Calculated properties

* TlSb(AsO<sub>4</sub>)<sub>2</sub> (P-3): r²SCAN highest zone-centre vibrational wavenumber excluding the longitudinal-optical (LO) shift 966 1/cm, position of the strongest Raman peak between 700 and 1400 cm⁻¹ 966 1/cm, scattering efficiency S of the strongest band at Raman shifts from 700 to 1400 cm⁻¹ 173.3 10⁻⁹ per cm and steradian, total Raman efficiency S<sub>tot</sub> in the 700–1400 cm⁻¹ window without LO lines 224.4 10⁻⁹ per cm and steradian, integrated intensity of the strongest Raman peak between 700 and 1400 cm⁻¹ relative to the whole spectrum 18 %